First-principles data

Compound; Method; Remark; Result
amorphous Ta0.75Nb0.15Al0.1O2.4; r²SCAN with HSE06's shift; a learned potential made the glass; "computed Tauc gap 4.55 eV; refractive index at 633 nm 2.086"
amorphous Nb0.36Hf0.34Zr0.3O2.18; r²SCAN with HSE06's shift; a learned potential made the glass; "computed Tauc gap 4.55 eV; refractive index at 633 nm 2.151"
amorphous Se0.55As0.35Ag0.1; r²SCAN with HSE06's shift; "a learned potential made the glass; this method failed a lab check: Tauc gap, between like materials"; computed Tauc gap 1.18 eV
amorphous hafnium magnesium zirconium oxynitride (Hf0.62Mg0.23Zr0.15O1.057N0.475); r²SCAN with HSE06's shift; a learned potential made the glass; "computed Tauc gap 3.71 eV; refractive index at 633 nm 2.270"